Compound & Symmetry & Case & Theory & Result \\
\hline
Mo2S3Se3W & P3m1 & V_Mo⁰ center (next to 3 S and 3 Se), pure-element reservoirs, 36-atom supercell & r2SCAN+D3(BJ) & ΔEf 6.06 eV \\
Ti3AlC2 & P63/mmc & Sb substituting for Al, 1 in 8 & r2SCAN+rVV10 & ΔE_sub -0.69 eV \\
CaY4Pt5 & P4/mmm & - & PET-OMAD-S (machine-learned potential) & bulk modulus K 99 GPa \\
Ca8Pd6Sr(11-20) surface & R-3 & 8.6 Å thick film & SCAN+rVV10 & N(E) within ~0.2 eV of EF 0.289 states/eV per atom \\
BaFeO3 & Pm-3m & Rb_Ba center, sublattice concentration 1/7 & DFT-PBEsol & lattice constant a 3.876 angstrom; mean distance between the dopant and its 12 nearest neighbours 2.774 angstrom; change in cell volume per atom -0.748 % \\
Bi2Mg4N(100) surface & I4/mmm & 10.9 Å thick film & DFT (r2SCAN) & calculated bandgap 0.00 eV \\
USbTe & P4/nmm & neutral Te vacancy, 24-atom cell & DFT-PBEsol & N(E) within ~0.4 eV of EF 2.302 states/eV per atom; spin polarization ratio near the Fermi energy 85.99 %; net μ_spin per cell 22.14 μ_B; largest on-site spin moment 2.437 μ_B \\
Cr4Ru & - & (100)-cut slab, slab thickness ca. 10 Å, Miller indices {210} in the underlying cubic lattice, Ta substitution at the outermost Cr positions & DFT-PBEsol & magnetic moment per atom 0.04 μB per atom \\